First-principles data

bare β-Si3N4(10-10) after 2 N → 3 O substitution at 0.8 nm⁻², recoil ejection of SiO from the surface, SiO incl. shared ligands, outward surface-normal kick, 3 Si-N, 1 O-Si surface bonds, Si 1.21 Å below the top atom, 1.32 nm² cell, 0 K by r2SCAN molecular dynamics (remark: not checked against measurements) => estimated asymptotic outward kinetic energy of SiO for an initial recoil energy of 14.74 eV 0.76 eV, estimated asymptotic outward kinetic energy of SiO for an initial recoil energy of 17.13 eV 4.04 eV